monoclinic indium selenide (In5Se) (space group Cm) / MACE-MPA-0 (machine-learned potential) (remark: without LO-TO splitting) / highest-frequency Γ mode without LO–TO splitting: 117 cm^-1
trigonal Y3Sb2Se (space group P-3m1) / HSE / density of states N(E) averaged over approximately E_F ± 0.2 eV: 0.273 states/eV per atom
monoclinic BaSiSe3 (space group C2/m), In substitutional on Si, on 1 of 8 sublattice sites / HSE (remark: doubtful: it includes the strain energy of another functional's geometry) / substitution energy: 1.78 eV
Sr4TeSeH4 (space group P2/m) / r²SCAN / calculated energy gap: 2.31 eV
tetragonal Zr2Ir2FeNiAl2 (space group P-4m2) / GAM / density of states N(E) averaged over approximately E_F ± 0.4 eV: 0.747 states/eV per atom / spin polarization ratio near the Fermi energy: -11.43 % / largest atomic spin magnetic moment: 2.358 μB
monoclinic BaCoTe2O8(100) slab (space group C2/m), 8.5 Å slab / GGA-PBEsol / ionisation energy: 5.46 eV
orthorhombic intermetallic ScHfPt (space group Pnma), Ni substitutional on Pt, on 1 of 8 sublattice sites / HSE / density of states N(E) averaged over approximately E_F ± 0.4 eV: 0.413 states/eV per atom
Ca2La2Ir8As5P3 (space group Imm2) / r²SCAN / volume: 18.7 Å³/atom
RbNbCl6 (space group R-3), (11-20) surface, 14.1 Å film / r²SCAN / surface energy γ: 0.05 J/m2
CaMgPO4F (space group C2/c), neutral P vacancy, 48-atom cell / r²SCAN / total spin moment m_s of the cell: 1 μB / largest atomic spin magnetic moment: 0.560 μB
tetragonal intermetallic Sc4ZrCu (space group P4/mmm), neutral Sc-on-Cu antisite, supercell size: 24 atoms / GGA-PBEsol / density of states N(E) averaged over approximately E_F ± 0.4 eV: 1.487 states/eV per atom
hexagonal nickel germanide (Ni2Ge) (space group P63/mmc), Cr substitutional on Ge, Cr doping level: 25% / LDA / density of states N(E) averaged over approximately E_F ± 0.4 eV: 0.806 states/eV per atom / spin polarization ratio near the Fermi energy: 17.25 % / total spin moment m_s of the cell: 2.229 μB / largest atomic spin magnetic moment: 1.623 μB